With DFT (r2SCAN), we obtain for Ta2SbS4 (R3m) a formation energy of -1.00 eV per atom.
Calculations on Rb2HgTe2 (C2/m) with r²SCAN+rVV10 yield a formation energy of -0.85 eV per atom.
Calculations on Sc3Re2Ga3 (P63/mcm) with DFT (PBE) yield a formation energy of -0.41 eV per atom.
Calculations on PbAgBa4P (P4/mmm, No. 123) with DFT (PBEsol) yield a formation energy of -0.60 eV per atom.
Calculations on In2HgBaP2 (R-3m, No. 166) with DFT (r2SCAN) yield a formation energy of -0.58 eV per atom.
Calculations on TiLi2P2 (P-3m1, No. 164) with DFT (r2SCAN) yield a formation energy of -0.90 eV per atom.
Calculations on LiTiN3 (R-3m) with r²SCAN+D4 yield a formation energy of -1.06 eV per atom.
With DFT (r2SCAN), we obtain for Al2ZrSc2C3O2 (R3m, No. 160) a formation energy of -1.69 eV per atom.
With DFT (r2SCAN), we obtain for SrNbO2N (P4mm) a formation energy of -2.53 eV per atom.
With DFT (r2SCAN), we obtain for PdBe2 (I4/mmm) a formation energy of -0.35 eV per atom.
With r²SCAN+rVV10, we obtain for Bi2NdLi3 (P-3m1, No. 164) a formation energy of -0.84 eV per atom.
With vdW-DF-cx, we obtain for Pb2TaS2 (R-3m) a formation energy of -0.69 eV per atom.
Calculations on CuNb2Se4 (P3m1) with r²SCAN+D4 yield a formation energy of -0.85 eV per atom.
Calculations on ZnHgAsO4 (P-1, No. 2) with r²SCAN+rVV10 yield a formation energy of -1.25 eV per atom.
With DFT (r2SCAN), we obtain for Os4LaSb12 (Im-3, No. 204) a formation energy of -0.26 eV per atom.
Calculations on ZrK2GeSe4 (I-42m, No. 121) with DFT (r2SCAN) yield a formation energy of -1.17 eV per atom.
With DFT (r2SCAN), we obtain for KB5C (P4/nmm) a formation energy of -0.20 eV per atom.
With r²SCAN+rVV10, we obtain for AlCl3 (P63/mmc, No. 194) a formation energy of -1.60 eV per atom. In experiments on AlCl3 (C2/m), the formation enthalpy is -704.2 kJ/mol (298.15 K).
Calculations on HfS2 (Pnma, No. 62) with r²SCAN+rVV10 yield a formation energy of -1.61 eV per atom.
With DFT (PBEsol), we obtain for Na7H2P3O12 (Pmn21, No. 31) a formation energy of -2.09 eV per atom.
Calculations on LaNaGeSe4 (P21, No. 4) with r²SCAN+rVV10 yield a formation energy of -1.29 eV per atom.
With r²SCAN+rVV10, we obtain for Pd2MgLa (Fm-3m, No. 225) a formation energy of -0.63 eV per atom.
With r²SCAN+rVV10, we obtain for Al2LaGe2 (P-3m1, No. 164) a formation energy of -0.55 eV per atom.
With r²SCAN+D4, we obtain for zinc-blende CuI a formation energy of -0.17 eV per atom. In the lab, CuI (F-43m) shows a formation enthalpy of -67.8 kJ/mol (298.15 K).
With DFT (r2SCAN), we obtain for KIO4 (I41/a, No. 88) a formation energy of -0.76 eV per atom. Experimentally, it has a formation enthalpy of -461 kJ/mol (298 K).
With DFT (r2SCAN), we obtain for LuCo3O6 (Pnma) a formation energy of -1.95 eV per atom.
With DFT (r2SCAN), we obtain for PdYbH3 (Pm-3m, No. 221) a formation energy of -0.57 eV per atom.
With DFT (r2SCAN), we obtain for Heusler AlHfRh2 a formation energy of -1.07 eV per atom.
With DFT (r2SCAN), we obtain for ZrAuTl (F-43m) a formation energy of -0.36 eV per atom.
Calculations on CaSc2S4 (C2/m) with DFT (r2SCAN) yield a formation energy of -2.24 eV per atom.
Calculations on SnCuThH (P3m1, No. 156) with DFT (r2SCAN) yield a formation energy of -0.57 eV per atom.
Calculations on Au3Rb2CsAs2 (R-3m, No. 166) with r²SCAN+rVV10 yield a formation energy of -0.58 eV per atom.